DFT results

formula; space group; case; theory; remark; result
Rh; Fm-3m; randomly placed Hf atoms on Rh sites, 2.9 per 100 lattice sites; GGA-PBEsol; -; electronic density of states at the Fermi energy, N(EF) 1.2 states/(eV atom)
tantalum silicide Ta2Si; No. 140; isolated 0.78 nm thick (101) slab, 12 atomic layers, Ta termination top and bottom, bulk-truncated d12(Ta–Si) = 0.34 Å; r²SCAN; -; electronic density of states at the Fermi energy, N(EF) 0.753 states/(eV atom)
cobalt silicide CoSi; No. 198; isolated 0.62 nm thick (110) slab, 12 atomic planes, Si termination top and bottom (termination plane 0.58 Å above the next Co/Si plane), top face covered by 3.7 H/nm² in an ordered layer; RPBE on rescaled r²SCAN geometries; functionals differ widely on its moments; N(EF) per atom of the conductor 0.520 states/(eV atom)
intermetallic Al3Sc; No. 221; random distribution of Zn on the Al sublattice, Al-site fraction 4%, overall site fraction 2.9/100; LDA on PBEsol geometries; -; electronic density of states at the Fermi energy, N(EF) 0.31 states/(eV atom)
intermetallic Ru2Al3; No. 139; freestanding nanowire (growth direction [110], diameter 0.44 nm), 5 atoms/cell, cell formula Al3Ru2; PBEsol on rescaled r²SCAN geometries; "functionals differ widely on its moments; its moments gain little, and may vanish with more k-points"; electronic density of states at the Fermi energy, N(EF) 0.839 states/(eV atom)
Cu; No. 225; random distribution of Mo on the Cu sublattice, 5.8 defects per 100 lattice sites, initialized ferromagnetically; GGA-PBEsol; relaxed without spin; electronic density of states at the Fermi energy, N(EF) 0.42 states/(eV atom)
intermetallic Al3Y; No. 194; atomic site-swapping disorder, long-range order parameter S = 0.75, with 1 fully ordered and 0 fully disordered; r²SCAN on PBEsol geometries; the lattice partly rebuilt itself on relaxing; "electronic density of states at the Fermi energy, N(EF) 0.40 states/(eV atom); energy per atom relative to the perfect crystal 0.147 eV per atom"
vanadium silicide VSi2; No. 180; randomly distributed Si vacancies, 5% of Si sites or 3.2 defects per 100 total sites, initial magnetic moments parallel; GGA-PBEsol; -; electronic density of states at the Fermi energy, N(EF) 0.49 states/(eV atom)
tantalum nitride Ta2N; No. 164; freestanding nanowire (growth direction [2-1-10], diameter 0.81 nm), 12 atoms/cell, cell formula Ta8N4; RPBE on rescaled r²SCAN geometries; -; electronic density of states at the Fermi energy, N(EF) 0.732 states/(eV atom)
zirconium nitride ZrN; No. 225; isolated 2.98 nm thick (100) slab, 13-layer slab; PBEsol + non-self-consistent spin-orbit coupling on rescaled r²SCAN geometries; -; electronic density of states at the Fermi energy, N(EF) 0.316 states/(eV atom)
Ir; Fm-3m; randomly placed As atoms on Ir sites, 2.9 per 100 lattice sites; GGA-PBEsol; -; electronic density of states at the Fermi energy, N(EF) 0.91 states/(eV atom)